First-principles data

compound, symmetry, functional, remark, excess enthalpy over a mechanical mixture of C2/m Sn5CdSe6 and C2/m Sn5CdTe6 [meV/atom]
monoclinic Sn5CdTe5Se, Cm, r2SCAN, "doubtful: the cells may differ in a second way, such as a distortion that only some of them made, so their differences needn't come from the stated change", 4.772